Simulation summary

low-cristobalite SiO2 (101) facet terminated by single silanols at 4.9/nm², C atom (in C5H14OSbSiTe; bonded to 3 H and Si; one of 3 alike) of the adsorbed product of the step O-Sb(OEt)2* + Te(SiMe3)2 → O-Sb(OEt)(Te(SiMe3))* + SiMe3(OEt) (earlier: Sb(OEt)3 binds at O-H and loses OEt as EtOH), coverage 0.61 per nm² by r2SCAN ΔSCF on r2SCAN+rVV10 geometries (remark: not checked against measurements; the product may have lower forms; less sure, as electrons probably drifted into a level that the hole pulls down) => core-level C 1s binding-energy shift (relative to C bonded to 3 H and Si in gaseous Te(SiMe3)2) -0.02 eV, final-state (screening) part of the C 1s shift (relative to C bonded to 3 H and Si in gaseous Te(SiMe3)2) -0.51 eV